Simulation summary

Q: What does r²SCAN+rVV10 give for the BaMg2Sb2(0001) (P-3m1)/Ba2SnO4(001) (I4/mmm) interface?
A: The work of separation is 0.99 J m-2, the minimum atom–atom distance between film and substrate is 1.95 Å and the interface dipole (ID) is 2.60 eV.

Task: estimate the r²SCAN+rVV10 result for the Ni3Sn4(20-1) (C2/m)/SnS(100) (Pnma) interface (remark: this method failed a lab check: work of separation).
Answer: work of separation 0.84 J m-2

Task: estimate the r²SCAN+rVV10 result for the ZnGeO3(0001) (R-3)/CdS(111)A (F-43m) interface.
Answer: work of separation 1.04 J m-2, minimum atom–atom distance between film and substrate 2.30 Å and interface dipole (ID) 0.05 eV

Q: What does r²SCAN+rVV10 give for a Pt(111) coating on Ca-terminated CaSnO3(010) (remark: this method failed a lab check: a work of adhesion's change between two substrates)?
A: The work of separation is 1.20 J m-2, the interfacial work of adhesion (bounded above by 2γ of the metal) is 1.20 J m-2 and the Young's contact angle is 115 degrees.

Q: What does r²SCAN+rVV10 give for the BaMoO4(001) (I41/a)/SrTiN2(001) (P4/nmm) interface?
A: The work of separation is 0.83 J m-2, the minimum atom–atom distance between film and substrate is 2.49 Å and the interface dipole (ID) is 1.13 eV.

Q: What does r²SCAN+rVV10 give for the ScAlN2(110) (Pmc21) [wurtzite (10-10)]/BAs(110) (F-43m) interface?
A: The work of separation is 2.54 J m-2, the minimum atom–atom distance between film and substrate is 1.54 Å and the interface dipole (ID) is -2.89 eV.

Task: estimate the r²SCAN+rVV10 result for Fm-3m Al(110) on Pnma MoO3(100) (remark: this method failed a lab check: work of separation).
Answer: work of separation 2.06 J m-2

Q: What does r²SCAN+rVV10 give for the GdInO3(10-10) (P63cm)/KAs(001) (P212121) interface?
A: The work of separation is 0.93 J m-2, the minimum atom–atom distance between film and substrate is 2.50 Å and the interface dipole (ID) is 1.83 eV.

Task: estimate the r²SCAN+rVV10 result for the Sc2S3(001) (Fddd)/ZnTe(110) (F-43m) interface.
Answer: work of separation 0.32 J m-2, minimum atom–atom distance between film and substrate 2.42 Å and interface dipole (ID) 0.10 eV

Q: What does r²SCAN+rVV10 give for the MgSe(100) (Fm-3m)/AgAlSe2(101) (I-42d) interface?
A: The work of separation is 0.33 J m-2, the minimum atom–atom distance between film and substrate is 2.46 Å and the interface dipole (ID) is -0.80 eV.

Task: estimate the r²SCAN+rVV10 result for the Nb2O5(111) (C2/c)/Zn3Mo2O9(10-2) (P21/m) interface.
Answer: work of separation 0.69 J m-2, minimum atom–atom distance between film and substrate 1.97 Å and interface dipole (ID) -0.35 eV

Task: estimate the r²SCAN+rVV10 result for the SrMg(110) (Pm-3m)/ZrMo2(110) (Fd-3m) interface.
Answer: work of separation 2.14 J m-2, minimum atom–atom distance between film and substrate 2.91 Å and ΔΦ (SrMg relative to ZrMo2) -1.35 eV